First-principles data

At the LAK level, Mg2Pb3S3Se2 (space group Imm2) (+2% biaxial strain in the (001) plane) shows an effective mass of electrons of 0.31 m₀.